Computed values

Within HSE06//r2SCAN+rVV10, TiO2(001) (anatase, initially bare) after HF adsorption to a surface coverage of 3.1 per square nanometer (1.28 nm^2 surface supercell) (remark: a rebuilt layer, which a real surface needn't reach; the starting surface has a lower form) is found to have a shift of the vacuum level from the unmodified surface, relative to the potential deep in the slab of 0.75 eV.
the CH3CH2CH2CH2* → CH3CH2CH2CH* + H* step on a θ-CuAl2(101) slab with mixed Al/Cu termination was studied in rev-vdW-DF2 (remark: not checked against measurements), where its energy change of the surface reaction, each species adsorbed on its own equals 0.56 eV.
The reaction O-H* + B(OiPr)3 → O-B(OiPr)2* + iPrOH (first ligand exchange) on hydroxylated α-Al2O3(0001), with 15.3 bridging OH per nm² (slab area 1.37 nm² per cell) was studied in HSE06-D3(BJ)//r2SCAN+rVV10 (remark: not checked against measurements), where its initial-state adsorption energy ΔE_ads (negative if energetically favourable) equals -1.01 eV, its energy of the separated products relative to the separated reactants equals -0.23 eV, its reaction energy at the best site found, after byproduct desorption and relative to the separated reactants equals -0.37 eV, its reaction energy ΔEr before product desorption, referenced to the separated reactants equals -0.94 eV and its ΔE for desorption of the volatile product equals 0.71 eV.
F⁻-induced Si–N bond scission in Si(OH)3-NHSiH3 (a cluster representing silicon nitride) in water (explicit solvation by 2 further H2O, 1 mol dm⁻³ etchant, by an associative mechanism) was studied in ωB97M-V/SMD//B3LYP-D4 (remark: this method missed its lab check; the change with temperature is unreliable; ωB97M-V's Si-N barriers are far below those from measured etch rates), where its Gibbs energy of activation at 80 °C taken as the largest increase from the reactants or any preceding minimum equals 61.2 kJ mol⁻¹ and its lg(k/s⁻¹) per bond from Eyring theory at 80 °C and c(etchant) = 1 mol/L equals 3.8.
Within r2SCAN-D4/SMD//B3LYP-D4, the aqueous cleavage of the Si-N bond of Si(CH3)(OH)2-NHSiH3 (a cluster model of SiCN) by two HF (3 further explicit waters, etchant at 1 mol/L, its parts already together, associative path) (remark: this method missed its lab check) is found to have a relative Gibbs energy of the pre-reactive complex (25 °C, separated reactants as zero) of 13.7 kJ mol⁻¹, a relative Gibbs energy of TS1 (Si-F formation, 25 °C, separated reactants taken as zero) of 37.6 kJ mol⁻¹, a free energy ΔG of the reaction intermediate referenced to infinitely separated reactants (adduct, 25 °C) of -2.1 kJ mol⁻¹, a ΔG_TS2 relative to the free reactants (Si-N breaking, T = 25 °C) of 2.3 kJ mol⁻¹ and a Gibbs energy ΔG of the post-reactive complex relative to the reactants at infinite separation (25 °C) of -50.0 kJ mol⁻¹.
Within r2SCAN on r2SCAN+rVV10 geometries, a surface Ta atom (bonded to 10 Ta, and to Cl and Si of the adsorbate; 0.1 Å above the adsorbate-free surface's top heavy atom; Ta-Ta 2.82 to 3.39 Å, Ta-adsorbate Cl 2.64 Å, Ta-adsorbate Si 2.79 Å) beside reacted SiCl4 (split into ClSi (on Ta) and 3 × Cl (on Ta)) on bare Ta(110) (coverage 0.81 per nm²) (remark: other products may be lower) is found to have a net Bader charge of the tantalum atom in the ground state of 0.33 e and a Bader charge on Ta in the core-hole state, including the charge of the hole of -0.40 e.
Within r2SCAN + T-matrix and Boltzmann transport, a vacancy on Sb's site in AlSb (space group F-43m) (charge +1, no free-carrier scattering, 1e20 defects/cm³, 300 K, relaxation-time approximation) (remark: this method missed its lab check on dopants that give free carriers; the defect's scattering is probably a little low; a lower structure may have been missed; this charge state may not be the stable one) is found to have a frequency at which the cumulative κL reaches 50% of its total of 0.82 THz and a cutoff phonon mean free path for 50% accumulation of κ_lat of 490 nm.
Within r2SCAN+rVV10, the reaction O-H* + SiMe(NMe2)3 → O-SiMe(NMe2)2* + HNMe2 (first ligand exchange) on a-SiO2 at a surface coverage of 4.1 OH/nm² (slab area 1.45 nm² per cell) (remark: one patch of a glass that a learned potential made; charges from the smooth valence density) is found to have a Bader charge on the reacting O atom in the transition state of -1.56 e, a Bader charge on the reacting H atom in the transition state of 0.54 e, a Bader charge on the reacting Si atom in the transition state of 2.98 e and a Bader charge on the reacting N atom in the transition state of -1.40 e.
Within r2SCAN+rVV10, the etch step (*N)3Si(NH2) + HF(g) + NH3(g) → (*N)3SiF + NH3(g) + NH3(g) (HF replacing NH2, with NH3 as the proton's relay) on β-Si3N4(10-10) slab capped with 4.5 NH2/nm² and 4.5 NH/nm² (supercell cross-section 1.32 nm²) (remark: not checked against measurements; a proton is already shared or passed in the adsorbed state) is found to have an E_coads (both molecules before reaction, negative when bound) of -1.46 eV.
Within PBEsol ΔSCF on r2SCAN+rVV10 geometries, a Mo atom (bonded to 6 C, and to Ga of the surface) of intact adsorbed Mo(CO)6 on bare (010) face of beta-Ga2O3 (coverage = 0.73/nm2) (remark: its lab check passed, but had no case like this; the surface is metastable, as it has a lower form; its calibration, in a metal, may not carry over; less sure for a transition metal in a compound) is found to have a Mo 3d5/2 core-level binding energy (CLBE, from the surface's pre-adsorption vacuum level, aligned to one measured peak) of 234.77 eV.
An O atom (bonded to 2 Ga and 2 Zn; 3.91 Å from the defect) at an O vacancy with one H 2.3 Å away (charge -1; as H on metal; the missing O was bonded to 2 In and 2 Ga; the metals nearest to the vacant site are In at 1.8 Å, Ga at 2.2 Å, In at 2.4 Å, Ga at 2.4 Å and In at 2.8 Å) in amorphous 3:2:1 indium-gallium-zinc oxide was studied in LAK on r2SCAN geometries (remark: such values missed their lab check; a learned potential made the glass; metals trap two of the electrons, and in HSE06 such forms are almost never as stable as charge +1), where its ¹⁷O C_Q equals 2.27 MHz.
C on O's site next to Sc on Hf's site in monoclinic HfO2 (space group P21/c) (in its lowest form at each charge) was studied in HSE06 (remark: the spin is unsure; not checked against measurements), where its relaxation volume of the defect with charge +1, electron chemical potential at the VBM equals 0.3 Å^3 and its relaxation volume for q = +1, EF at the CBM equals 0.3 Å^3.
Within r²SCAN, the (110) surface of AlP (aluminium phosphide) (space group F-43m, cubic) (Al site 2.02 Å under the highest surface atom, optimized 1×1 slab, 19.4 Å thick, cut between layers with spacing d = 1.94 Å, Al + P termination at both top and bottom) is found to have an outward displacement from the ideal bulk position of 0.09 Å, a lateral displacement relative to the bulk-terminated position of 0.02 Å, a q_Bader of 2.11 e and a nearest Al–P separation of 2.361 Å.
The reaction Si-H + HCl → Si-Cl + H2 of one molecule with one Si-H bond in hydrogenated amorphous silicon carbonitride (SiCN:H) with 21% H (modelled as Si46N32C26H28) (at one 1.49 Å bond picked for a low transition state, with the attacked Si bonded to 1 H and 3 C, and the leaving H to 1 Si) was studied in PBE0-D3(BJ) on r2SCAN+rVV10 geometries (remark: the same calculation in r2SCAN+rVV10 missed its lab check on reaction energies; the glass is a bond-switching model; this glass's gap and easiest reactions may be those of defects), where its E_products − E_reactants (free molecule and empty glass as reactants, byproduct removed to the gas phase) equals -0.99 eV.
Within one-shot HSE06 on r2SCAN+rVV10 orbitals and geometries, a T-phase (P42/nmc) Hf0.5Zr0.5O2 (101) film with 6 layers of metal ions and vacuum on both sides (indexed on a 3.6 × 3.6 × 5.2 Å cell, Hf and Zr in alternate planes, with 2 H2O taken up on each face, doped with 2 Gd for Hf and 1 O vacancy per 45 Å² cell, dopants in the outermost cation layer at the face with the higher vacuum level before doping) (remark: not checked against measurements) is found to have a doping reaction energy (reactant: bixbyite Gd2O3, by-product: monoclinic HfO2) of -0.671 eV per Gd.
the gas-phase ligand exchange Pt(MeCp)(CH3)3 + AlH(CH3)2 → PtH(MeCp)(CH3)2 + Al(CH3)3 was studied in ωB97X-D3(BJ), where its 298 K reaction entropy at 1 bar equals 5.4 J/(mol K).
Within r2SCAN-D4/SMD//B3LYP-D4, the aqueous cleavage of the Si-O bond of Si(OH)2-O in the ring Si(OH)2O(SiH2O)3 (a cluster model of SiO2) by HF2⁻ with NH4⁺ (3 further explicit waters, etchant at 1 mol/L, its parts already together, associative path) (remark: this method missed its lab check; the change with temperature is unreliable) is found to have a common logarithm of the transition-state theory (TST) rate per bond per second with 1 molar pre-associated etchant at 80 °C of 5.2.
the gas-phase reaction MoCl5 + SiH3OH → Mo(OSiH3)Cl4 + HCl (second reactant: a molecular model of a lone silanol, in its smallest model; surface modeled: silica) was studied in CCSD(T)//ωB97X-D3(BJ) (remark: not checked against measurements), where its reaction enthalpy ΔHr (298 K) equals -39.8 kJ mol⁻¹.
Within optB88-vdW//rev-vdW-DF2, the reaction SiCl2OCH(CH3)2* → CH3CH(CH3)O* + SiCl2* on Si/Ti-terminated C54-TiSi2(131) (axes a < b < c) (remark: the same calculation in rev-vdW-DF2 missed its lab check; the saddle has no imaginary mode on a rigid slab; the barrier may be too low, as DFT didn't follow the whole path) is found to have an Ea from the adsorbed reactant of 0.56 eV.
Within r2SCAN+rVV10, the reaction Si-H + H2S → Si-SH + H2 of one molecule with one Si-H bond in a-SiC:H (42 at.% H, Si40C44H60) (at one 1.49 Å bond picked as typical, with the attacked Si bonded to 2 H and 2 C, and the leaving H to 1 Si, at the transition state) (remark: the glass is a bond-switching model) is found to have a net Bader charge of the silicon atom under attack of 2.66 e, a Bader charge on the leaving H atom of -0.46 e, a net Bader charge on the reacting molecule's S of -0.47 e and a Bader charge of the transferred hydrogen of 0.17 e.
Within r2SCAN + transition-state theory, F_i in a-In-Ga-Zn-O (In:Ga:Zn = 1:1:2) (site average) (remark: a learned potential made the glass; not checked against measurements; a lower hop is often missed; one hop doesn't show how mobile it is) is found to have a log₁₀(k/s⁻¹) for the lowest-barrier F hop to another site, q = -1, 100 °C of -2.0, a log₁₀(k/s⁻¹) for the lowest-barrier F hop to another site, q = -1, 250 °C of 2.3 and a log₁₀(k/s⁻¹) for the lowest-barrier F hop to another site, q = -1, 400 °C of 4.6.
As-doped diamond (Fd-3m) with [As] = 1.4×10²¹ cm⁻³ (0.781 at.% on C sites) (regularly spaced neutral dopants, constrained to the pristine r2SCAN cell, no SO coupling) was studied in HSE06 on r2SCAN geometries (remark: not checked against measurements), where its electron Fermi energy (EF − Ec) from the unperturbed host band structure at the same carrier concentration equals 0.278 eV and its rigid-band density of states at the Fermi level of the undoped host at the same electron concentration equals 7.8e+21 per eV per cm³.
NbAl3 (niobium trialuminide) (space group I4/mmm, tetragonal) (D0₂₂, ideal shear in the (010)[100] system, relaxed (other stresses zero)) was studied in RPBE (remark: the same calculation in r2SCAN missed its lab check), where its ideal shear strength (first maximum of the true stress) equals 22.5 GPa.
Within r²SCAN, a Zn atom (bonded to 4 O; 3.56 Å from the defect) at an O vacancy holding two H (charge +2; as one H on metal and a hydroxyl; the missing O was bonded to 1 In and 3 Zn; nearest metals In at 1.9 Å, Zn at 2.2 Å, Zn at 2.2 Å, Zn at 2.3 Å and In at 3.3 Å) in a-In-Zn-O (cation ratio In:Zn = 1:3) (remark: not checked against measurements; a learned potential made the glass; without the cell's charged background, about 0.2 eV higher per unit of positive charge; with the core hole its sign may differ) is found to have a ΔEB(Zn 1s, initial state) with respect to the pristine-film Zn average of 0.23 eV and an initial-state Zn 1s core-level binding energy shift relative to the same atom in the defect-free structure of 0.09 eV.